DFT results

formula  system  method  result
antifluorite Rh₂P  -  rev-vdW-DF2  minimum P-Rh distance 2.394 Å; nearest-neighbor Rh-Rh distance 2.764 Å
P at the Σ7 (321)[-111] symmetric tilt grain boundary in fcc Rh  interstitial, 3.7 solute atoms per nm²  DFT-r2SCAN  shortest P–Rh interatomic distance 2.29 Å; q_Bader(P solute) 0.09 e; additional expansion perpendicular to the boundary plane vs. the clean boundary 0.35 Å